First-principles data

Task: estimate the rev-vdW-DF2 result for the band of the symmetric Si-C stretch of CH3 bonded to Si (mixed with the motion of the slab's own bonds; symmetric Si-O stretch of O bonded to two Si; one mode per cell) at the reacting site after the step O-H* + SiMe3(NMe2) → O-SiMe3* + HNMe2 on dried amorphous SiO<sub>2</sub> slab with a free OH coverage of 1.4 per nm² and strained Si exposed at the surface (cell area 1.5 nm²) (remark: such values missed their lab check in r2SCAN+rVV10; one small patch, and a learned potential made the glass; the product may have lower forms; less sure, as it couples to atoms that were held).
Answer: harmonic wavenumber 564 cm-1